Computed values

outward B diffusion at Cu(110), 1.8 B atoms/nm², from the lowest-energy site at a depth of 2.15–4.3 Å to the lowest-energy site within 2.15 Å below the surface; rev-vdW-DF2 + harmonic transition-state theory (remark: not checked against measurements); log₁₀[k(200 °C)/s⁻¹] 9.0; log₁₀[k(300 °C)/s⁻¹] 9.8; log₁₀[k(400 °C)/s⁻¹] 10.3
outward diffusion of N at the Al-terminated γ-TiAl(110) surface, indices of the four-atom cell, 1.5 N atoms/nm², from its most stable site 2.15 to 5 Å deep to that up to 2.15 Å deep; RPBE + harmonic transition-state theory on rescaled rev-vdW-DF2 geometries and vibrations (remark: not checked against measurements); log₁₀[k(200 °C)/s⁻¹] -9.0; log₁₀[k(300 °C)/s⁻¹] -5.1; log₁₀[k(400 °C)/s⁻¹] -2.4
H penetration into Ru(10-11), most weakly bound H of a 10.6 atoms/nm² adlayer (7 per cell), others left on the surface, from its most stable site ≤2.15 Å deep to the most stable one 2.15–4.3 Å deep, no tunneling; BEEF-vdW + harmonic transition-state theory on rescaled rev-vdW-DF2 geometries and vibrations (remark: not checked against measurements); log₁₀[k(200 °C)/s⁻¹] 5.3; log₁₀[k(300 °C)/s⁻¹] 6.6; log₁₀[k(400 °C)/s⁻¹] 7.6
inward diffusion of C at the stepped Rh(211) surface, 1.4 C atoms/nm², from its most stable site on the surface to that up to 2.15 Å deep; RPBE + harmonic transition-state theory on rescaled rev-vdW-DF2 geometries and vibrations (remark: the same calculation in rev-vdW-DF2 missed its lab check); log₁₀[k(200 °C)/s⁻¹] -2.3; log₁₀[k(300 °C)/s⁻¹] 0.3; log₁₀[k(400 °C)/s⁻¹] 2.2